First-principles data

With r²SCAN-D4/SMD//B3LYP-D4, we obtain for NH2O⁻-mediated Si–O bond scission in the SiO2 model cluster Si(OSiH3)2F-OSiH3 in water (1 M etchant, 3 more waters treated explicitly, associative channel, distinct from the lowest-lying path found) (remark: this method missed its lab check) a largest free energy barrier at 25 °C measured from the reactants or any preceding minimum of 51.2 kJ mol⁻¹.
Calculations on the reaction Mo(C2H5)I3* → MoI3* + C2H5* on Mo(110) with harmonic transition-state theory on r²SCAN+rVV10//rev-vdW-DF2 (remark: the same calculation in rev-vdW-DF2 missed its lab check on barriers; the barrier may be too low, as DFT didn't follow the whole path) yield a 200 °C forward rate constant, log10(k/s⁻¹) of 9.6, a 300 °C forward rate constant, log10(k/s⁻¹) of 10.1 and a 400 °C forward rate constant, log10(k/s⁻¹) of 10.5.
With r²SCAN + T-matrix and Boltzmann transport, we obtain for Cu_C in 4H-carborundum (4H phase, Cu displaced from the quasi-cubic C site on relaxation, +3 charge state, 1×10²⁰ defects per cm³, without phonon-electron scattering) (remark: this method missed its lab check on dopants that give free carriers) an average defect scattering rate of 2 THz phonons from mass contrast alone of 0.27 ns⁻¹, an average defect scattering rate of 3 THz phonons from mass contrast alone of 1.7 ns⁻¹, an average defect scattering rate of 4 THz phonons from mass contrast alone of 7.2 ns⁻¹, an average defect scattering rate of 6 THz phonons from mass contrast alone of 110 ns⁻¹, an average defect scattering rate of 8 THz phonons from mass contrast alone of 130 ns⁻¹ and an average defect scattering rate of 12 THz phonons from mass contrast alone of 57 ns⁻¹.
Calculations on V_O in bixbyite indium sesquioxide (charge state q = 0) with PBEsol (partly with r²SCAN force constants) + T-matrix (remark: not checked against measurements; a lower structure may have been missed; this charge state may not be the stable one) yield a phonon-scattering resonance frequency f_res of 1.4 THz.
With PBEsol + Boltzmann transport with electron-phonon scattering, we obtain for L12 Rh3Hf (remark: the same calculation in r2SCAN missed its lab check) a ρ_ph(295 K) of 11.1 uOhm cm and a λ_mfp at 295 K, from ρλ/ρ_e-ph of 6.40 nm.
With rev-vdW-DF2, we obtain for CH3CH2CH2CH2(ads) on TiSi2(021) (C49 structure, Si termination, a < c < b) (remark: this method missed its lab check) a formation energy referenced to gas-phase CH4 and H2 of 1.51 eV.
Calculations on gaseous SeH(NEtMe) (name: (ethylmethylamido)hydridoselenium) with binary-encounter-Bethe (BEB) theory on Hartree-Fock orbitals with an ωB97M-V threshold (remark: not checked against measurements) yield a total cross section for ionization by electron impact at 10 eV of 0.277 Å², a total cross section for ionization by electron impact at 12 eV of 0.950 Å², a total cross section for ionization by electron impact at 15 eV of 2.40 Å², a total cross section for ionization by electron impact at 20 eV of 5.57 Å², a total cross section for ionization by electron impact at 30 eV of 10.2 Å² and a total cross section for ionization by electron impact at 50 eV of 13.9 Å².
With r²SCAN+rVV10, we obtain for the reaction Sb (second layer) + Ge (top layer) → Sb (top layer) + Ge (second layer) (direct exchange between the top two layers; the two bonded atoms swap places directly, with no adatom or vacancy to help) on clean Ge(001)-2×1 (2.56 nm² cell) (remark: not checked against measurements; a bare dimer is flat rather than buckled in some state; the reference surface relaxed to a lower form) an energy change of the reaction of -0.64 eV.
With DD-PBE0 on HSE06 geometries, we obtain for v_Hf in ordered Hf0.5Zr0.5O2 in No. 7 (polar orthorhombic phase, Hf and Zr in alternate (001) planes, charge -3, spin 1/2, about C1 symmetry, nucleus: Zr with 7 O at 2.00 to 2.31 Å, 2.14 Å from the atom with the most spin) (remark: this charge is never the stable one; the isotropic part is numerically unsure by about 3 MHz; the isotropic part lacks core polarization) a ⁹¹Zr isotropic hyperfine coupling constant of 11.6 MHz.
Calculations on the anti-phase boundary on the (110) plane in AlIr in No. 221 (shift vector 1/2[1-11], laterally offset from the ideal fault structure) with RPBE on r²SCAN geometries (remark: the same calculation in r2SCAN missed its lab check) yield a fault energy per unit area of 437 mJ/m².
With RPBE + defect scattering theory, we obtain for off-center N on the Mo site in moly disilicide in No. 139 (remark: not checked against measurements; only the initial slope, as a whole at.% may add far less) a Tr(Δρ_0)/(3c) (c → 0) of 123 μΩ cm per at.%.
With transition-state theory on RPBE//r²SCAN+rVV10, we obtain for the ligand transfer F* + Ga(NMe2)3 → NMe2* + GaF(NMe2)2, which hands NMe2 to a top Hf atom (originally bonded to 5 F and 1 O) on am-HfO2 with 6.7 F per nm² of surface (1.19 nm² surface cell) (remark: r2SCAN+rVV10 missed its lab check on barriers; a higher saddle may lie on the way; a lower path may exist; one patch of a glass that a learned potential made; the products lie above the transition state; the surface is metastable, as it has a lower form) a log10 of the rate coefficient in s⁻¹ for crossing the activation barrier from the adsorbed state, 150 °C of -3.7, a log10 of the rate coefficient in s⁻¹ for crossing the activation barrier from the adsorbed state, 250 °C of -0.4 and a log10 of the rate coefficient in s⁻¹ for crossing the activation barrier from the adsorbed state, 350 °C of 1.8.